DFT results

alpha-Sm2S3 (100) in Pnma
functional: the study of adsorption in HSE06 (starting from r2SCAN's structures)
energy of adsorption of CO from the Heyd–Scuseria–Ernzerhof (HSE06) functional: -0.32 eV

ZnTa2O6 in P-31m
functional: G0W0@r2SCAN (with r2SCAN's spin-orbit coupling added)
calculated G0W0+SOC direct band gap: 5.46 eV
smallest vertical gap minus band gap by single-shot GW including spin-orbit effects: 0.34 eV

CdAlSbSe (01-15) in R3m
functional: r2SCAN+rVV10
remark: may be polar
surface formation energy: 0.77 J m⁻²

Ga9Ge2BiAs6 in Imm2
functional: DFT (r2SCAN)
bulk modulus B: 64 GPa

AgScSnSe2S2 in Imma
functional: r2SCAN+rVV10
volume: 23.5 Å³/atom

Y4Pt9Al24 in P-1
functional: DFT (r2SCAN)
volume: 16.9 Å³/atom

In4SiTe3Se in Pa-3
functional: r2SCAN+rVV10
volume: 30.0 Å³/atom

KSnBr3 in Pnma, interstitial H atom
functional: r2SCAN, against HSE06's band edges
donor ionization energy ΔED from the conduction band edge: 1.62 eV
acceptor ionization energy: 0.20 eV
trap depth of the deepest defect level, relative to the nearest band edge: 0.20 eV
formation energy of interstitial H⁺ with the Fermi level at the valence band maximum: 1.41 eV

Mg2InN in P63/mmc
functional: hybrid DFT (HSE06)
calculated band gap Eg: 0.00 eV

Mg16ReAs7N24 in Pm
functional: r2SCANh
calculated band gap Eg: 1.86 eV

CdB14As4P12 in P-42m
functional: DFT-PBEsol
modulus of elasticity in shear: 101 GPa
Young's modulus: 237 GPa

RbNbTeO6 in Imma
functional: r2SCAN+rVV10
volume: 15.0 Å³/atom